Calculated properties

## TiRhP in P31m, As substituting for P (next to 6 Rh and 3 Ti), 1 in 9
r²SCAN results
energy of substitution: 0.87 eV